Crystal  Space group  Case  Functional  Remark  Result
glassy Ga2O3  -  O atom (neighbours Ga at 1.86 Å (which has 4 O), Ga at 1.87 Å (4 O), Ga at 1.92 Å (4 O); 2.36 Å from the defect) at an O vacancy (charge 0; the missing O was bonded to 3 Ga; nearest metals Ga at 1.6 Å, Ga at 1.8 Å, Ga at 2.1 Å, Ga at 3.1 Å and Ga at 3.3 Å)  LAK ΔSCF on r2SCAN geometries  not checked against measurements; a learned potential made the glass  core-level O 1s binding-energy shift (relative to its element's mean in the defect-free film) 0.03 eV
H–Si(100)(2×1) with one Si–H bond per dimer atom  -  O atom (in C6H14O3V; bonded to C and V; one of 2 alike) of the adsorbed product of the step Si-H* + VO(OiPr)3 → Si-VO(OiPr)2* + iPrOH, coverage 0.85 per nm²  r2SCAN ΔSCF on r2SCAN+rVV10 geometries  not checked against measurements; the product may have lower forms; less sure, as electrons probably drifted into a level that the hole pulls down  core-level O 1s binding-energy shift (relative to O bonded to C and V in gaseous VO(OiPr)3) -0.64 eV; final-state (screening) part of the O 1s shift (relative to O bonded to C and V in gaseous VO(OiPr)3) -1.52 eV
bixbyite In2O3  -  Zn–Zn defect pair (Zn(In)–Zn(In)), charge 0, on the In site with 6 O at 2.13 to 2.23 Å, atom: O with 1 O at 1.52 Å, 1 Zn at 2.06 Å and 2 In at 2.43 to 2.45 Å, 2.1 Å from the defect  HSE06 ΔSCF on r2SCAN geometries  such values missed their lab check  core-level O 1s binding-energy shift (relative to the perfect crystal) 2.14 eV
amorphous ZrO2 on amorphous SiO2  -  O atom (bonded to 3 Zr at 2.03 to 2.22 Å; 1.6 Å from the defect's centre; 1.9 Å into the amorphous ZrO2 from the interface) at an O vacancy (charge +2; 2.8 Å into the amorphous ZrO2 from the interface) in a stack  PBEsol ΔSCF on HSE06 geometries  atoms' shifts narrowly missed their lab check; one small model of the interface; includes a wider rearrangement of the stack; atoms move off their sites  core-level O 1s binding-energy shift (relative to the same atom without the defect) 0.33 eV; initial-state part of the O 1s shift (relative to the same atom without the defect) 0.46 eV; final-state (screening) part of the O 1s shift (relative to the same atom without the defect) -0.13 eV
amorphous HfO2 film on amorphous SiO2  -  O atom (bonded to 1 H at 0.97 Å and 3 Hf at 2.27 to 2.39 Å; bonded to the added H; 2.3 Å into the amorphous HfO2 from the interface) at an O vacancy with added 2 H (charge +4; 0.3 Å into the amorphous HfO2 from the interface) in a stack  HSE06 ΔSCF  atoms' shifts narrowly missed their lab check; one small model of the interface; includes a wider rearrangement of the stack; an unsure alignment; the passivant doesn't stay bonded at the defect  core-level O 1s binding-energy shift (relative to the same atom without the defect) 2.79 eV
amorphous Al2O3 film on amorphous In3GaZn2O8  -  O atom (bonded to 2 Al at 1.77 to 1.87 Å and 1 In at 2.16 Å; 2.4 Å from the defect's centre; 0.6 Å into the amorphous Al2O3 from the interface) at an O vacancy (charge 0; 0.4 Å into the amorphous Al2O3 from the interface) in a stack  HSE06 ΔSCF  atoms' shifts narrowly missed their lab check; one small model of the interface  core-level O 1s binding-energy shift (relative to the mean line inside the amorphous Al2O3 without the defect) -0.04 eV
amorphous multicomponent oxide with In, Ga and Zn cations in a mole ratio of 1:1:2  -  O atom (of those within 4 Å) whose 1s level changes most at interstitial H (charge -1)  HSE06 ΔSCF on r2SCAN geometries  not checked against measurements; a learned potential made the glass; without the cell's charged background, about 0.2 eV higher per unit of positive charge; some sites include a lasting rearrangement of the glass; most sites probably have a lower form  core-level O 1s binding-energy shift (relative to its element's mean in the defect-free film, mean over 33 sites) -0.29 eV; core-level O 1s binding-energy shift (relative to its element's mean in the defect-free film, lowest of 33 sites) -1.08 eV; core-level O 1s binding-energy shift (relative to its element's mean in the defect-free film, highest of 33 sites) 0.47 eV; core-level O 1s binding-energy shift (relative to its element's mean in the defect-free film, mean over the 4 sites where it's bonded to 2 In and 1 Ga) -0.52 eV; core-level O 1s binding-energy shift (relative to its element's mean in the defect-free film, mean over the 3 sites where it's bonded to 2 In, 1 Ga and 1 Zn) -0.36 eV
indium zinc oxide (amorphous, 1 In per 2 Zn)  -  O atom (of those within 4 Å) whose 1s level changes most at an O vacancy holding one H (charge +1)  r2SCAN ΔSCF  not checked against measurements; a learned potential made the glass; without the cell's charged background, about 0.2 eV higher per unit of positive charge; some sites include a lasting rearrangement of the glass  core-level O 1s binding-energy shift (relative to its element's mean in the defect-free film, mean over 21 sites) 0.06 eV; core-level O 1s binding-energy shift (relative to its element's mean in the defect-free film, lowest of 21 sites) -0.88 eV; core-level O 1s binding-energy shift (relative to its element's mean in the defect-free film, highest of 21 sites) 0.40 eV; core-level O 1s binding-energy shift (relative to its element's mean in the defect-free film, mean over the 4 sites where it's bonded to 2 In and 1 Zn) -0.16 eV; core-level O 1s binding-energy shift (relative to its element's mean in the defect-free film, mean over the 7 sites where it's bonded to 2 In and 2 Zn) 0.08 eV; core-level O 1s binding-energy shift (relative to its element's mean in the defect-free film, mean over the 5 sites where it's bonded to 1 In and 3 Zn) 0.23 eV
amorphous multicomponent oxide with In, Ga and Zn cations in a mole ratio of 1:3:2  -  O atom (neighbours Ga at 1.87 Å (which has 4 O), Ga at 2.05 Å (3 O), In at 2.23 Å (6 O), In at 2.23 Å (6 O); 3.35 Å from the defect) at an O vacancy holding one H (charge -1; as H on metal; the missing O was bonded to 2 Ga and 1 Zn; nearest metals Ga at 1.6 Å, Zn at 1.7 Å, Ga at 1.9 Å, Ga at 2.9 Å and Zn at 3.4 Å)  r2SCAN ΔSCF  not checked against measurements; a learned potential made the glass; it may ionize in a larger cell; metals trap two of the electrons, and in HSE06 such forms are almost never as stable as charge +1; without the cell's charged background, about 0.2 eV higher per unit of positive charge  core-level O 1s binding-energy shift (relative to its element's mean in the defect-free film) -0.35 eV
amorphous Al2O3 film on bixbyite-phase In2O3(001)  -  O atom (bonded to 1 H at 0.99 Å and 2 In at 2.26 to 2.30 Å; bonded to the added H; 4.5 Å into the bixbyite In2O3 from the interface) at Mg on In's site with added H (charge 0; 3.8 Å into the bixbyite In2O3 from the interface) in a stack  HSE06 ΔSCF  atoms' shifts narrowly missed their lab check; one small model of the interface  core-level O 1s binding-energy shift (relative to the same atom without the defect) 1.54 eV
Al2O3/Si(001)  -  O atom (bonded to 2 Si at 1.65 to 1.67 Å with an angle of 146°; 2.0 Å from the defect's centre; 0.1 Å into the Si from the interface) at a Si dangling bond (backed by two Si and one O) with added F (charge 0; 0.2 Å into the Si from the interface) in a stack  r2SCAN ΔSCF on HSE06 geometries  atoms' shifts narrowly missed their lab check; one small model of the interface; includes this model's interface dipole  core-level O 1s binding-energy shift (relative to the mean line inside the amorphous Al2O3 without the defect) -0.22 eV
gallium zinc oxide (amorphous, 2 Ga per 1 Zn)  -  O atom (neighbours Ga at 1.77 Å (which has 4 O), Ga at 1.85 Å (3 O), Zn at 2.20 Å (5 O); 3.14 Å from the defect) at an O vacancy (charge 0; the missing O was bonded to 2 Ga and 2 Zn; nearest metals Ga at 1.6 Å, Ga at 1.8 Å, Zn at 2.5 Å, Zn at 2.6 Å and Zn at 2.8 Å)  HSE06 ΔSCF on r2SCAN geometries  not checked against measurements; a learned potential made the glass  core-level O 1s binding-energy shift (relative to its element's mean in the defect-free film) -1.05 eV
quartz-type GeO2  -  H–vacancy defect pair (H(i)–V(O)), charge -1, atom: O with 1 H at 0.97 Å, 2 Ge at 2.01 to 2.02 Å and 2 O at 2.52 to 2.53 Å, part of the defect  r2SCAN ΔSCF  such values missed their lab check  core-level O 1s binding-energy shift (relative to the perfect crystal) -0.81 eV; initial-state part of the O 1s shift (relative to the perfect crystal) -0.81 eV; final-state (screening) part of the O 1s shift (relative to the perfect crystal) 0.00 eV
amorphous In-Ga-Zn oxide (In:Ga:Zn = 5:1:3)  -  O atom (neighbours Zn at 1.98 Å (which has 4 O), In at 2.19 Å (5 O), In at 2.30 Å (4 O), In at 2.34 Å (6 O); 3.65 Å from the defect) at an O vacancy (charge 0; the missing O was bonded to 2 In and 2 Zn; nearest metals Zn at 1.5 Å, In at 1.9 Å, In at 2.0 Å, Zn at 2.9 Å and Zn at 3.5 Å)  HSE06 ΔSCF on r2SCAN geometries  not checked against measurements; a learned potential made the glass; the structure isn't a minimum in HSE06  core-level O 1s binding-energy shift (relative to its element's mean in the defect-free film) -0.26 eV
bare (111)-oriented aluminum surface  -  O atom (bonded to N, and to Al of the surface) of intact adsorbed N2O, coverage 0.91 per nm²  r2SCAN ΔSCF on r2SCAN+rVV10 geometries  not checked against measurements; at best metastable, as a reacted form is lower  core-level O 1s binding-energy shift (relative to O bonded to N in gaseous N2O, after adding the adsorbate-free surface's work function) -6.64 eV; initial-state part of the O 1s shift (relative to O bonded to N in gaseous N2O, after adding the adsorbate-free surface's work function) -1.54 eV; final-state (screening) part of the O 1s shift (relative to O bonded to N in gaseous N2O, after adding the adsorbate-free surface's work function) -5.10 eV
monoclinic HfO2  P21/c  H–Nb defect pair (H(i)–Nb(Hf)), charge 0, atom: O with 1 Nb at 1.96 Å and 2 Hf at 2.09 to 2.18 Å, 2.0 Å from the defect  HSE06 ΔSCF on r2SCAN geometries  such values missed their lab check  core-level O 1s binding-energy shift (relative to the same site in the perfect crystal) 0.29 eV; core-level O 1s binding-energy shift (relative to the mean over O's sites in the perfect crystal) 0.03 eV
amorphous multicomponent oxide with In, Ga and Zn cations in a mole ratio of 3:1:2  -  O atom (neighbours Zn at 1.98 Å (which has 5 O), In at 2.06 Å (5 O), In at 2.18 Å (5 O); 3.78 Å from the defect) at an O vacancy with one H 4.4 Å away (charge -1; as H on metal; the missing O was bonded to 3 In; the metals nearest to the vacant site are In at 1.5 Å, In at 2.2 Å, Ga at 2.5 Å, In at 2.7 Å and In at 3.5 Å)  HSE06 ΔSCF on r2SCAN geometries  not checked against measurements; a learned potential made the glass; it may ionize in a larger cell; metals trap two of the electrons, and in HSE06 such forms are almost never as stable as charge +1; includes a lasting rearrangement of the glass; without the cell's charged background, about 0.2 eV higher per unit of positive charge  core-level O 1s binding-energy shift (relative to its element's mean in the defect-free film) -0.93 eV
amorphous multicomponent oxide with In, Ga and Zn cations in a mole ratio of 3:1:1  -  O atom (neighbours Zn at 1.95 Å (which has 4 O), In at 2.11 Å (5 O), In at 2.15 Å (5 O); 2.57 Å from the defect) at interstitial H (charge -1; as H on metal; nearest metals In at 1.8 Å, In at 2.3 Å, In at 2.7 Å, In at 3.0 Å and Ga at 3.2 Å)  LAK ΔSCF on r2SCAN geometries  not checked against measurements; a learned potential made the glass; usually not the lowest form at this charge; without the cell's charged background, about 0.2 eV higher per unit of positive charge  core-level O 1s binding-energy shift (relative to its element's mean in the defect-free film) -0.67 eV
indium zinc oxide (amorphous, 5 In per 1 Zn)  -  O atom (neighbours In at 2.16 Å (which has 5 O), In at 2.21 Å (6 O), In at 2.27 Å (6 O), In at 2.29 Å (6 O)), defect-free, quenched sample 4  HSE06 ΔSCF on r2SCAN geometries  not checked against measurements; a learned potential made the glass  core-level O 1s binding-energy shift (relative to its element's mean in the defect-free film) 0.03 eV
indium zinc oxide (amorphous, 2 In per 1 Zn)  -  O atom (of a hydroxyl; neighbours Zn at 1.99 Å (which has 4 O), In at 2.30 Å (6 O), In at 2.46 Å (6 O); H at 0.983 Å; 0.98 Å from the defect) at interstitial H (charge +1; as a hydroxyl; nearest metals Zn at 2.4 Å, Zn at 2.6 Å, In at 2.7 Å, In at 2.9 Å and In at 2.9 Å)  LAK ΔSCF on r2SCAN geometries  a learned potential made the glass; without the cell's charged background, about 0.2 eV higher per unit of positive charge  core-level O 1s binding-energy shift (relative to its element's mean in the defect-free film) 1.99 eV
amorphous multicomponent oxide with In, Ga and Zn cations in a mole ratio of 1:4:1  -  O atom (neighbours Ga at 1.88 Å (which has 4 O), Zn at 1.95 Å (3 O), In at 2.16 Å (5 O); 2.08 Å from the defect) at an O vacancy holding one H (charge -1; as H on metal; the missing O was bonded to 1 In, 1 Ga and 1 Zn; nearest metals Ga at 1.7 Å, In at 2.0 Å, Zn at 2.2 Å, Ga at 3.2 Å and Ga at 3.7 Å)  HSE06 ΔSCF on r2SCAN geometries  not checked against measurements; a learned potential made the glass; metals trap two of the electrons, and in HSE06 such forms are almost never as stable as charge +1; without the cell's charged background, about 0.2 eV higher per unit of positive charge  core-level O 1s binding-energy shift (relative to its element's mean in the defect-free film) -0.74 eV
SiO2 on (001) silicon (model 3)  -  O atom (bonded to 2 Si at 1.62 to 1.64 Å with an angle of 146°; 4.3 Å from the defect's centre; 0.5 Å into the amorphous SiO2 from the interface) at a Si vacancy with added 2 H (charge -1; spin moment 1 μB; 3.4 Å into the Si from the interface) in a stack  HSE06 ΔSCF  atoms' shifts narrowly missed their lab check; one small model of the interface; the mean of any spin-split line  core-level O 1s binding-energy shift (relative to the mean line inside the amorphous SiO2 without the defect) -1.19 eV
ZnO(0001) (wurtzite, hydroxylated, 5.6 bridging OH/nm²)  -  O atom (bonded to H and C, and to Zn of the surface; donating an H bond to O) of intact adsorbed hexafluoroacetylacetone (enol), coverage 0.92 per nm²  r2SCAN ΔSCF on r2SCAN+rVV10 geometries  not checked against measurements; the slab has an unscreened polarization field; a bond of the surface opens  core-level O 1s binding-energy shift (relative to O bonded to H and C in gaseous Hhfac) -4.45 eV; initial-state part of the O 1s shift (relative to O bonded to H and C in gaseous Hhfac) -2.82 eV; final-state (screening) part of the O 1s shift (relative to O bonded to H and C in gaseous Hhfac) -1.63 eV
monoclinic HfO2(010) between W(110) electrodes with 5.6 more O per nm²  -  O atom (bonded to 3 Hf at 2.02 to 2.12 Å; 2.2 Å from the defect's centre; 3.8 Å into the monoclinic HfO2(010) from the electrode's outer plane) at an O vacancy (1.9 Å into the monoclinic HfO2(010) from the electrode's outer plane) in a stack  r2SCAN ΔSCF  atoms' shifts narrowly missed their lab check; one small model of the interface; the shift's zero is unsure by a few tenths of an eV  core-level O 1s binding-energy shift (relative to the mean line 3 to 5.5 Å from the metal in the monoclinic HfO2(010) without the defect) -0.36 eV
amorphous HfO2 film on amorphous Al2O3  -  O atom (bonded to 2 Hf at 1.93 to 1.96 Å with an angle of 151°; 4.8 Å from the defect's centre; 4.7 Å into the amorphous HfO2 from the interface) at an O vacancy (charge 0; 0.5 Å into the amorphous HfO2 from the interface) in a stack  HSE06 ΔSCF  atoms' shifts narrowly missed their lab check; one small model of the interface  core-level O 1s binding-energy shift (relative to the same atom without the defect) 0.16 eV
gallium zinc oxide (amorphous, 1 Ga per 5 Zn)  -  O atom (neighbours Zn at 1.98 Å (which has 4 O), Zn at 2.02 Å (4 O), Zn at 2.10 Å (3 O), Zn at 2.16 Å (4 O), Zn at 2.30 Å (4 O); 2.86 Å from the defect) at an O vacancy (charge 0; the missing O was bonded to 4 Zn; nearest metals Zn at 1.5 Å, Zn at 1.5 Å, Zn at 1.9 Å, Zn at 2.4 Å and Zn at 3.4 Å)  LAK ΔSCF on r2SCAN geometries  not checked against measurements; a learned potential made the glass  core-level O 1s binding-energy shift (relative to its element's mean in the defect-free film) -0.26 eV
Si(001)/SiO2/HfO2 stack  -  O atom (bonded to 1 Si at 1.66 Å and 2 Hf at 2.11 to 2.28 Å; 4.7 Å from the defect's centre; 0.4 Å into the amorphous SiO2 from the SiO2/HfO2 interface nearest the channel's upper face) at an O vacancy (charge 0; 0.5 Å into the amorphous SiO2 from the SiO2/HfO2 interface nearest the channel's upper face) in a stack  HSE06 ΔSCF  atoms' shifts narrowly missed their lab check; one small model of the interface; a final state kept from drawing electrons into an empty level  core-level O 1s binding-energy shift (relative to the mean line inside the amorphous SiO2 on the channel's upper face without the defect) -0.05 eV
amorphous Ga-Zn oxide (Ga:Zn = 5:1)  -  O atom (of a hydroxyl; neighbours Ga at 1.89 Å (which has 4 O), Ga at 1.92 Å (4 O); H at 0.972 Å; 0.97 Å from the defect) at interstitial H (charge +1; as a hydroxyl; nearest metals Ga at 2.4 Å, Ga at 2.5 Å, Ga at 2.9 Å, Ga at 3.1 Å and Zn at 3.3 Å)  HSE06 ΔSCF on r2SCAN geometries  a learned potential made the glass; without the cell's charged background, about 0.2 eV higher per unit of positive charge  core-level O 1s binding-energy shift (relative to its element's mean in the defect-free film) 2.10 eV
amorphous multicomponent oxide with In, Ga and Zn cations in a mole ratio of 1:2:1  -  O atom (neighbours Ga at 1.83 Å (which has 4 O), Ga at 1.86 Å (4 O), In at 2.14 Å (6 O)), defect-free, quenched sample 6  HSE06 ΔSCF on r2SCAN geometries  not checked against measurements; a learned potential made the glass  core-level O 1s binding-energy shift (relative to its element's mean in the defect-free film) -0.08 eV
amorphous multicomponent oxide with In, Ga and Zn cations in a mole ratio of 1:3:6  -  O atom (of those within 4 Å) whose 1s level changes most at interstitial H (charge -1)  LAK ΔSCF on r2SCAN geometries  not checked against measurements; a learned potential made the glass; without the cell's charged background, about 0.2 eV higher per unit of positive charge; some sites include a lasting rearrangement of the glass; most sites probably have a lower form  core-level O 1s binding-energy shift (relative to its element's mean in the defect-free film, mean over the 3 sites where it's bonded to 1 In, 1 Ga and 1 Zn) -0.45 eV; core-level O 1s binding-energy shift (relative to its element's mean in the defect-free film, mean over the 3 sites where it's bonded to 4 Zn) -0.69 eV
monoclinic HfO2(010) sandwiched between Mo(110) electrodes with 5.6 additional O atoms/nm²  -  O atom (bonded to 1 Mo at 2.01 Å and 2 Hf at 2.03 to 2.05 Å; 2.9 Å from the defect's centre; 1.9 Å into the monoclinic HfO2(010) from the electrode's outer plane) at N on O's site (1.7 Å into the monoclinic HfO2(010) from the electrode's outer plane) in a stack  r2SCAN ΔSCF  atoms' shifts narrowly missed their lab check; one small model of the interface; the shift's zero is unsure by a few tenths of an eV  core-level O 1s binding-energy shift (relative to the mean line 3 to 5.5 Å from the metal in the monoclinic HfO2(010) without the defect) -1.10 eV
amorphous HfO2 film on amorphous InGa3Zn2O8  -  O atom (bonded to 4 Hf at 2.05 to 2.80 Å; 3.6 Å from the defect's centre; 3.4 Å into the amorphous HfO2 from the interface) at an O vacancy with added 2 F (charge 0; 0.2 Å into the amorphous HfO2 from the interface) in a stack  PBEsol ΔSCF on HSE06 geometries  atoms' shifts narrowly missed their lab check; one small model of the interface; includes a wider rearrangement of the stack; a lower structure may be missing  core-level O 1s binding-energy shift (relative to the same atom without the defect) -0.47 eV; initial-state part of the O 1s shift (relative to the same atom without the defect) -0.41 eV; final-state (screening) part of the O 1s shift (relative to the same atom without the defect) -0.06 eV